Simulation summary

LMBJ predicts that Sr substituting for Na (site 1 of 2) in KNa2SbCl6 (R3) (1 in 8) has a theoretical widest gap near the Fermi level of 3.502 eV and a theoretical gap between filled and empty levels of 0.000 eV. DFT-r2SCAN predicts that monoclinic Ba₂Sr₈Mg (C2/m, no. 12) has a volume of 54.1 Å³ per atom. DFT (LDA) predicts that substitutional B on the Ga site (B_Ga) (next to 3 N) in monoclinic GaAlNAs (Cm, no. 8) (substituted fraction x = 1/9) (remark: doubtful: it includes the strain energy of another functional's geometry) has a substitution energy of 0.57 eV. DFT-HSE06 predicts that a trigonal GaSiO₃(112̄0) slab (P3̄1m, no. 162) (film thickness 4.7 Å) (remark: doubtful: the cells may differ in a second way, such as a distortion that only some of them made, so their differences needn't come from the stated change) has a theoretical band gap of 4.81 eV. DFT-HSE06 gives substitutional Sb on the Ta site (Sb_Ta) in hexagonal Ta₂NbN₃ (P6₃/mmc, no. 194) (substituted fraction x = 1/16) a substitution energy of 6.28 eV. EAM (force field) gives tetragonal Co₂AgCu (I4/mmm, no. 139) (remark: doubtful: it relaxed to a cell whose proportions differ from the given one's by over 8%) a bulk modulus of 140 GPa. DFT-r2SCAN predicts that substitutional In on the Ge site (In_Ge) in chalcopyrite MgGeP₂ (substituted fraction x = 1/10) has a theoretical widest gap near the Fermi level of 1.786 eV and a theoretical gap between filled and empty levels of 0.000 eV. Experimentally, undoped MgGeP2 (sphalerite, F-43m) has a band gap of 2.0 eV. DFT-PBEsol gives substitutional Ag on the Mg site (Ag_Mg) in hexagonal MgYAu₂ (P6₃/mmc, no. 194) (substituted fraction x = 1/8) a density of states within about 0.4 eV of the Fermi level of 0.527 states/eV per atom. GW (G₀W₀@r2SCAN) predicts that substitutional Hf on the Mg site (Hf_Mg) in tetragonal MgC₂ (P4₂/mnm, no. 136) (substituted fraction x = 1/16) has a theoretical widest gap near the Fermi level of 2.653 eV and a theoretical gap between filled and empty levels of 1.054 eV. DFT-r2SCAN gives a neutral missing Ba atom (v_Ba) (8-fold site) in rhombohedral Ba₆Ni₅O₁₅ (R32, no. 155) (26 atoms/cell) a mean outward shift of the defect site's first shell of neighbours of 0.026 Å and a largest shift of a host atom of 0.275 Å. r2SCAN+D4 gives a tetragonal SrCuSF(1 0 0) slab (P4/nmm, no. 129) (film thickness 17.5 Å) an electron affinity of 1.69 eV. PET-OMat-S (machine-learned potential) predicts that a neutral Ru vacancy in Zr5Ru (P4/mmm) (24-atom cell, Zr-rich) has a formation energy of 0.70 eV. DFT-PBEsol gives Sc4Sb3S (Cmmm) a density of states within about 0.4 eV of the Fermi level of 0.366 states/eV per atom, a shear modulus (Hill average) of 44.27 GPa, a Young's modulus (Hill average) of 111.6 GPa, a Poisson's ratio (Hill average) of 0.260, a longitudinal speed of sound in a polycrystal of 5.074 km/s and a transverse speed of sound in a polycrystal of 2.889 km/s. DFT-PBEsol gives a neutral Mo-on-vanadium antisite (Mo_V) in tetragonal Ti₂VMo₅ (I4/mmm, no. 139) (32-atom supercell, referenced to the pure elements) a formation energy of -0.16 eV. DFT-r2SCAN predicts that tetragonal TiVAl₂ (P4/mmm, no. 123) has a density of states within about 0.4 eV of the Fermi level of 0.699 states/eV per atom. DFT-PBEsol gives a neutral Mo-on-Ti antisite in TiMo7 (R-3m) (32-atom cell, Ti-rich) a formation energy of 0.63 eV.